CsAg2Br3 (space group Cmcm) was studied in SevenNet-l3i5 (machine-learned potential), where its formation energy equals -0.9 eV per atom.

Within SevenNet-l3i5 (machine-learned potential), TiIrGe (space group Pnma) is found to have a formation energy of -0.7 eV per atom.

Experiment gives NiMoO4 (C2/m) a formation enthalpy of -251.3 kcal/mol (298 K). Within vdW-DF2, alpha-NiMoO4 (remark: doubtful: it includes the strain energy of another functional's geometry) is found to have a formation energy of -1.8 eV per atom.

Within MACE-MPA-0 (machine-learned potential), Ba2Mg3AlGe4 (space group P-4m2, No. 115) is found to have a formation energy of -0.4 eV per atom.

Within r2SCAN-L, Sr2Ni4MgZn5 (space group Cmmm, No. 65) is found to have a formation energy of -0.2 eV per atom.

Ta4GaAlC2 (space group P-6m2, No. 187) was studied in DFT-HSE06 (remark: doubtful: it includes the strain energy of another functional's geometry), where its formation energy equals -0.7 eV per atom.

Within DFT (LDA), Sr2HfSe4 (space group P21/m, No. 11) (remark: doubtful: it includes the strain energy of another functional's geometry) is found to have a formation energy of -1.6 eV per atom.

Within PET-OMAD-S (machine-learned potential), La4Pt4MgIn (space group P4/m, No. 83) is found to have a formation energy of -1.0 eV per atom.

Zr5In (space group Cmmm, No. 65) was studied in MACE-MPA-0 (machine-learned potential), where its formation energy equals -0.2 eV per atom.

HfTiN2 (space group P63/mmc, No. 194) was studied in DFT-HSE06 (remark: doubtful: it includes the strain energy of another functional's geometry), where its formation energy equals -1.8 eV per atom.

Ta3NbV (space group C2/m, No. 12) was studied in DFT-PBEsol, where its formation energy equals 0.0 eV per atom.

Within r2SCAN+D3(BJ)-ATM, Sn4PtS8Se2 (space group Cm, No. 8) is found to have a formation energy of -0.5 eV per atom.

Within r2SCAN+rVV10, a sheet of ScOCl (space group Pmmn) (1 layer) is found to have a formation energy of -3.3 eV per atom.

Nb4GaC2P (space group P-6m2, No. 187) was studied in optB88-vdW (remark: doubtful: it includes the strain energy of another functional's geometry), where its formation energy equals -0.7 eV per atom.

Within DFT-HSE06, Ti3V2N4 (space group C2/m, No. 12) (remark: doubtful: it includes the strain energy of another functional's geometry) is found to have a formation energy of -1.6 eV per atom.

BaZn3Ga (space group I4mm) was studied in DFT-PBEsol, where its formation energy equals -0.3 eV per atom.